Relaxed structures from a DFT study of interstitial O near the interface of monoclinic ZrO2(001) on amorphous SiO2

They can include metastable forms and reference structures, such as a clean host or a free molecule. Learned potentials proposed many of the starting structures, and made any amorphous part.

A periodic cell (O357Si78Zr100, charge -1, net moment 1 μB), relaxed in HSE06:
535
Lattice="11.6852 11.6515 0 -11.4247 11.6515 0 0 0 26.6745" pbc="T T T"
O -0.94 1.848 0.149
O 0.545 4.13 0.099
O 2.897 8.718 0.143
O -3.532 8.9 0.131
O 8.02 8.902 0.115
O -8.059 11.429 0.106
O 3.492 11.43 0.107
O 0.676 15.779 0.097
O 3.027 20.365 0.132
O 1.183 6.82 0.239
O -0.822 13.505 0.157
O 1.317 18.465 0.243
O -5.176 15.845 0.355
O 6.38 15.837 0.352
O 0.599 9.397 0.544
O -8.613 13.96 0.547
O 2.94 13.962 0.54
O 0.731 21.044 0.533
O -1.819 5.366 0.56
O 7.655 11.936 0.648
O -1.693 17.013 0.553
Zr -5.795 11.492 0.701
Zr 5.768 11.499 0.674
O -3.907 11.923 0.683
O -6.09 7.093 0.84
O 5.464 7.09 0.841
Zr 3.541 6.835 1.037
Zr -1.464 9.087 1.017
Zr 3.672 18.484 1.038
Zr -1.336 20.738 1.004
Zr 0.815 2.265 1.278
Zr -3.71 4.525 1.289
Zr 0.94 13.913 1.279
Zr -3.581 16.174 1.291
Zr 9.336 12.453 1.439
Zr -6.626 14.879 1.437
Zr 4.925 14.871 1.418
Zr -2.223 12.453 1.456
Zr 0.147 5.649 1.627
Zr -9.108 10.198 1.587
Zr 2.445 10.198 1.595
Zr 0.277 17.299 1.626
Zr -4.679 8.051 1.707
Zr 6.872 8.061 1.697
O 3.681 4.928 1.803
O -10.2 11.987 1.816
O 1.351 11.986 1.82
O 3.821 16.579 1.805
O -5.624 9.818 1.92
O 5.922 9.825 1.904
O -3.035 14.363 1.855
O 8.535 14.371 1.852
O -0.687 19.077 2.04
O -0.81 7.429 2.057
O -1.348 10.795 2.442
O 10.209 10.8 2.433
O -5.901 13.134 2.409
O 5.645 13.129 2.378
O -3.747 6.225 2.501
O -3.614 17.881 2.496
O 0.927 3.83 2.587
O -8.232 8.465 2.616
O 3.323 8.461 2.62
O 1.055 15.481 2.584
O 8.705 8.748 2.738
O -0.62 1.771 2.787
O 1.759 6.336 2.828
O -2.847 8.737 2.762
O -7.636 11.067 2.813
O 3.909 11.061 2.82
O -0.495 13.424 2.784
O 1.895 17.988 2.822
O -5.052 15.705 2.872
O 6.508 15.7 2.873
O -1.127 5.178 3.268
O 1.268 9.835 3.305
O 8.339 12.232 3.313
O -7.843 14.539 3.276
O 3.706 14.534 3.261
O -0.981 16.843 3.283
O 1.404 21.494 3.297
O -3.199 12.235 3.356
O -5.603 7.663 3.541
O 5.96 7.672 3.537
Zr 2.673 4.667 3.748
Zr -11.183 11.677 3.703
Zr 0.358 11.67 3.704
Zr 7.359 13.983 3.743
Zr 2.805 16.316 3.74
Zr -1.96 7.044 3.768
Zr -6.653 9.448 3.793
Zr 4.9 9.447 3.792
Zr -4.201 13.985 3.754
Zr -1.838 18.706 3.753
Zr -2.806 10.394 4.143
Zr 8.753 10.409 4.122
Zr -7.398 12.731 4.071
Zr 4.15 12.73 4.054
Zr -0.59 3.402 4.204
Zr -5.165 5.752 4.214
Zr 1.807 8.022 4.173
Zr -0.463 15.053 4.204
Zr -5.034 17.407 4.212
Zr 1.941 19.677 4.166
O -9.449 12.46 4.447
O 2.099 12.455 4.444
O 4.382 5.455 4.51
O -4.825 10.127 4.504
O 6.735 10.138 4.489
O -2.476 14.766 4.527
O 4.517 17.089 4.518
O -2.601 3.07 4.556
O -0.21 7.614 4.619
O -0.081 19.296 4.587
O 1.325 3.69 5.144
O -0.92 10.663 5.079
O 10.637 10.674 5.073
O -5.5 12.995 5.09
O 6.041 13.006 5.059
O 1.459 15.347 5.136
O -3.263 5.996 5.161
O -7.868 8.344 5.2
O 3.68 8.345 5.201
O -3.131 17.658 5.155
O -0.278 1.496 5.384
O 2.115 6.136 5.448
O -2.487 8.45 5.433
O -7.107 10.824 5.39
O 4.45 10.822 5.388
O -0.161 13.137 5.366
O -4.739 15.471 5.427
O 6.824 15.468 5.436
O 2.254 17.803 5.437
O -2.366 20.125 5.396
O -7.782 13.731 5.947
O 3.765 13.736 5.932
O 1.524 20.731 5.941
O -0.96 4.447 6.002
O 1.389 9.065 5.953
O -3.19 11.339 6.003
O 8.366 11.426 5.952
O -0.822 16.045 6.046
O -5.529 6.66 6.097
O 6.019 6.662 6.091
Zr 1.634 1.767 6.337
Zr 6.357 11.064 6.342
Zr 1.751 13.409 6.317
Zr -2.99 4.103 6.408
Zr 3.979 6.421 6.428
Zr -0.588 8.693 6.41
Zr -5.2 11.056 6.362
Zr -2.863 15.724 6.415
Zr 4.117 18.079 6.425
Zr -0.466 20.377 6.371
Zr -1.438 12.078 6.744
Zr 10.125 12.095 6.746
Zr 0.795 5.126 6.832
Zr -3.776 7.413 6.848
Zr -8.401 9.754 6.787
Zr 3.148 9.751 6.792
Zr -6.033 14.433 6.774
Zr 5.499 14.434 6.751
Zr 0.936 16.805 6.816
Zr -3.646 19.073 6.822
O -4.764 9.195 7.15
O 6.793 9.215 7.128
O -9.371 11.558 7.077
O 2.179 11.556 7.077
O -2.482 13.829 7.077
O 4.416 4.581 7.17
O 9.208 13.933 7.189
O 4.567 16.24 7.179
O 0.002 18.605 7.238
O -0.109 6.931 7.308
O -0.575 10.369 7.678
O -5.153 12.718 7.73
O 6.386 12.731 7.689
O 1.814 15.06 7.74
O -0.448 22.047 7.673
O 1.663 3.41 7.751
O -2.909 5.715 7.825
O 4.04 8.047 7.807
O -7.509 8.051 7.808
O -2.766 17.376 7.805
O 0.135 1.311 7.999
O -6.697 10.613 7.983
O 4.849 10.615 7.975
O 0.251 12.98 7.952
O -4.334 15.321 8.026
O 7.235 15.31 8.045
O 2.492 5.979 8.076
O -2.092 8.247 8.121
O 2.648 17.638 8.065
O -1.966 19.938 8.058
O 2.031 9.398 8.548
O 9.029 11.759 8.545
O 2.173 21.057 8.541
O -2.448 11.761 8.629
O -7.097 14.125 8.587
O 4.448 14.119 8.575
O -0.296 4.77 8.68
O -4.826 7.101 8.741
O 6.729 7.121 8.709
O -0.019 16.538 8.69
Zr -10.423 11.234 8.929
Zr 1.09 11.226 8.919
Zr 3.363 4.264 9.016
Zr -5.821 8.896 9.002
Zr 5.733 8.901 8.987
Zr -3.39 13.537 9.01
Zr 8.121 13.557 8.956
Zr 3.516 15.925 9.021
Zr -1.081 18.274 9.104
Zr -1.201 6.588 9.165
Zr -6.647 12.281 9.343
Zr 4.859 12.274 9.335
Zr 0.38 14.633 9.343
Zr 0.172 2.937 9.422
Zr -2.081 9.903 9.446
Zr 9.477 9.945 9.388
O -1.724 14.737 9.412
Zr -4.263 16.919 9.444
Zr -4.377 5.266 9.489
Zr 2.522 7.644 9.505
Zr 2.664 19.298 9.493
O -8.666 11.935 9.697
O 2.849 11.908 9.716
O -4.092 9.627 9.774
O 7.48 9.635 9.752
O -1.824 2.456 9.941
O -6.285 16.641 9.877
O 5.291 16.593 9.916
O 0.685 18.89 9.944
O 0.551 7.207 10.014
O -0.068 21.919 10.231
O 2.039 3.226 10.341
O -0.197 10.265 10.254
O -4.764 12.503 10.331
O 6.764 12.527 10.285
O 2.21 14.901 10.344
O -7.091 7.819 10.441
O 4.455 7.824 10.433
O -2.52 5.453 10.467
O 0.586 12.755 10.507
O -2.419 17.208 10.455
O 0.507 1.022 10.609
O -6.352 10.316 10.576
O 5.212 10.309 10.559
O 7.555 14.978 10.584
O -4.094 15.071 10.575
O 2.865 5.651 10.665
O 3.009 17.322 10.669
O -1.611 19.685 10.759
O -1.729 7.996 10.857
O -2.134 13.367 10.867
O -7.03 13.297 11.122
O 4.487 13.288 11.114
O 2.273 20.591 11.145
O 2.15 8.931 11.157
O 9.055 11.086 11.164
O -0.21 3.91 11.303
O -2.485 10.805 11.31
O -0.072 15.507 11.279
Zr -2.139 15.396 11.524
O -4.792 6.151 11.583
Zr 7.144 10.563 11.639
Zr 2.434 12.841 11.593
Zr -9.043 12.882 11.57
O -4.677 17.866 11.582
Zr -2.254 3.663 11.657
Zr 4.769 5.977 11.665
Zr -4.426 10.508 11.703
Zr 4.886 17.63 11.684
Zr 0.166 8.392 11.835
Zr -0.807 11.858 11.81
Zr 6.305 13.885 11.828
Zr 0.261 20.011 11.752
Zr -7.665 9.552 11.948
Zr 10.846 11.671 11.876
Zr -5.167 13.865 11.866
Zr 3.908 9.53 11.96
Zr 1.583 4.637 12.063
Zr 1.711 16.279 12.06
O -4.063 8.752 12.43
O 7.63 8.856 12.395
O -8.517 11.237 12.366
O 3.137 11.236 12.366
Zr -2.935 18.763 12.419
Zr -3.074 7.077 12.468
O 5.157 15.522 12.543
O 1.499 6.93 12.608
O -6.311 15.523 12.576
O 1.601 18.602 12.59
O -0.343 21.604 12.723
O -0.272 10.103 12.808
O 2.604 2.921 12.88
O 7.386 12.368 12.922
O 9.822 13.336 12.893
O 2.692 14.559 12.898
O -7.542 7.78 13.049
O 0.882 12.194 13.02
O -4.195 12.29 12.996
O -3.541 14.621 13.033
O -2.083 5.004 13.143
O 4.041 7.743 13.053
O 5.562 10.599 13.114
O 7.803 14.774 13.098
O -2.004 16.663 13.098
O -6.084 10.591 13.169
O -10.757 12.286 13.241
O -0.855 18.795 13.223
O 3.329 5.411 13.276
O -0.964 7.163 13.301
O 3.424 17.107 13.302
O -1.626 12.882 13.378
Si 2.759 6.896 13.625
Si 4.155 14.744 13.582
Si -7.366 14.779 13.586
O 0.587 16.493 13.641
Si 2.849 18.598 13.611
O 0.498 4.847 13.68
O 4.921 13.241 13.653
O -6.602 13.267 13.662
Si 8.413 13.398 13.708
Si -3.1 13.251 13.811
Si -0.766 17.291 13.949
Si -0.849 5.649 14.001
O 1.63 9.548 14.148
Si 0.674 10.978 14.154
Si -6.396 11.716 14.291
Si 5.188 11.682 14.256
O 1.689 21.527 14.305
O -3.436 6.938 14.446
O -3.283 18.668 14.413
Si -10.78 11.331 14.53
O 3.964 11.032 15.027
O 2.358 7.281 15.146
O -0.695 10.834 15.092
O 10.824 11.046 15.113
O -7.7 11.215 15.063
O -7.514 15.201 15.098
O 4.086 15.225 15.078
O 2.413 19.108 15.088
O 8.306 13.361 15.334
O 1.543 11.751 15.404
O 6.256 11.9 15.438
O -3.355 13.394 15.414
Si 1.652 8.693 15.542
O -5.357 11.875 15.506
O -1.012 5.395 15.598
O -0.918 17.074 15.552
Si 1.744 20.503 15.574
O 9.047 9.134 15.7
O -2.47 8.986 15.772
O -9.998 11.978 15.815
Si -3.284 7.589 15.9
Si -3.134 19.342 15.854
O 0.127 8.548 16.036
Si -1.06 9.673 16.122
Si 2.806 11.11 16.133
O 0.214 20.368 16.06
Si -0.988 21.471 16.108
Si -8.676 11.19 16.328
Si 7.003 13.029 16.295
Si -4.631 13.03 16.358
O -4.739 7.863 16.531
O 6.837 7.888 16.513
O 6.092 14.364 16.547
O 2.497 9.572 16.607
O -5.545 14.357 16.613
Si -6.918 15.227 16.582
Si 4.703 15.222 16.554
O -9.045 9.638 16.682
O 4.675 5.141 16.921
O 4.867 16.781 16.928
O -2.339 18.515 17.029
O -2.562 6.697 17.075
Si -1.093 17.496 17.099
Si -1.246 5.772 17.151
O 3.343 11.949 17.397
O -8.049 14.592 17.539
O 3.56 14.585 17.49
O -1.143 10.261 17.614
O 10.344 10.402 17.597
O -8.042 11.934 17.599
O 0.258 18.221 17.621
O 0.047 6.564 17.711
O -6.966 7.712 17.722
O 4.597 7.725 17.703
O 7.334 12.38 17.741
O -4.279 12.393 17.8
Si -5.465 8.337 17.873
Si 6.101 8.343 17.859
Si 4.147 6.196 18.032
O -5.253 9.929 17.977
O 6.329 9.933 17.971
Si 4.309 17.82 18.041
O 2.562 6.098 18.244
O -1.327 16.311 18.225
O 2.725 17.703 18.244
O -1.425 4.565 18.264
Si 3.1 13.266 18.287
Si -8.396 13.29 18.412
O 1.547 13.322 18.696
O 1.468 1.608 18.792
Si -4.515 11.121 18.791
Si 7.057 11.136 18.771
Si 1.123 6.405 18.893
Si 1.279 18.051 18.852
Si -1.435 10.634 19.139
Si 10.113 10.665 19.158
O -4.91 7.733 19.285
O 6.645 7.721 19.269
O 4.91 5.735 19.379
O -3.046 10.726 19.372
O 8.507 10.751 19.41
O 5.068 17.374 19.394
O -0.684 12.02 19.484
O 10.883 12.021 19.562
O 4.061 13.226 19.568
O 1.213 7.758 19.747
O -7.432 13.335 19.691
Si -0.674 16.023 19.712
O 1.365 19.406 19.711
Si -0.776 4.341 19.764
O 0.602 5.196 19.835
O 0.714 16.86 19.791
Si 0.452 13.095 19.867
Si 0.354 1.42 19.952
O -5.554 11.45 19.989
O 6.006 11.473 19.954
O -0.342 14.483 20.029
O -0.629 21.126 20.028
O -0.415 2.818 20.117
Si 6.12 6.47 20.144
O -0.778 9.495 20.094
Si -5.422 6.479 20.16
O -4.185 5.485 20.387
O -4.077 17.114 20.374
O -9.754 10.162 20.525
O 1.792 10.169 20.52
Si 0.672 8.988 20.61
Si 0.813 20.628 20.582
Si -6.605 12.424 20.728
Si 4.912 12.424 20.663
O -1.648 16.489 20.922
O -1.77 4.815 20.953
O 1.27 12.617 21.207
O -10.27 12.588 21.295
O 5.835 13.47 21.467
Si -3.228 5.001 21.592
O -6.055 6.891 21.603
O 5.493 6.872 21.593
Si -9.352 11.28 21.645
Si 2.177 11.316 21.612
O -7.756 11.62 21.579
O 3.779 11.643 21.561
O -5.65 13.41 21.567
Si -3.1 16.661 21.576
O -6.187 15.905 22.106
O 5.353 15.935 22.101
O 0.658 20.201 22.143
O 0.541 8.562 22.17
O -3.682 15.246 22.178
O 7.847 15.235 22.162
Si -5.188 14.675 22.434
Si 6.33 14.68 22.391
Si 5.077 5.759 22.692
O -3.222 6.172 22.74
Si 5.202 17.433 22.701
O -3.092 17.843 22.713
O -9.79 10.646 23.091
O 1.724 10.709 23.07
O 3.592 5.887 23.253
O 3.716 17.564 23.26
Si 0.768 9.439 23.506
Si 0.9 21.05 23.497
O 6.159 14.097 23.902
O -5.491 5.921 23.97
O -5.354 14.141 23.963
O -5.352 17.563 23.956
Si -3.937 18.306 24.036
Si -4.07 6.652 24.055
O -0.655 9.931 24.066
O -0.514 21.572 24.053
O -4.309 8.228 24.316
O 7.243 8.229 24.299
O 10.37 12.361 24.439
O -0.21 3.01 24.525
O 1.743 4.694 24.472
O -1.205 12.368 24.451
O -0.084 14.658 24.526
O 1.873 16.337 24.465
O -3.163 10.486 24.581
O 8.404 10.481 24.563
Si 3.249 5.202 24.688
O 1.37 8.521 24.692
O -7.864 13.116 24.684
O 3.66 13.109 24.673
Si 3.377 16.85 24.682
O 1.485 20.122 24.683
O -0.724 5.541 24.855
Si -1.645 10.869 24.905
Si 9.922 10.863 24.891
O -0.588 17.192 24.851
Si -6.584 14.107 24.992
Si 4.951 14.09 24.957
O -7.234 15.576 25.044
O 4.325 15.569 25.01
Si 0.353 4.388 25.165
Si 0.484 16.037 25.163
Si -0.345 1.627 25.305
Si 7.39 9.476 25.347
Si -0.228 13.281 25.314
O -3.157 17.729 25.335
O -3.293 6.077 25.357
Si -4.169 9.475 25.366
O -10.267 12.735 25.748
O -5.498 10.272 25.793
O 6.062 10.278 25.767
O 1.272 12.734 25.762
O 3.463 6.234 25.856
Si -1.762 6.264 25.859
Si -1.632 17.912 25.852
O 3.594 17.862 25.866
O -1.321 7.775 26.102
Si -8.635 12.762 26.07
Si 2.908 12.758 26.069
O -1.191 19.424 26.093
Si 1.399 8.306 26.29
Si 1.529 19.946 26.286
O 5.4 13.507 26.418
O -1.503 10.854 26.523
O 10.058 10.85 26.509
O -6.15 13.51 26.452
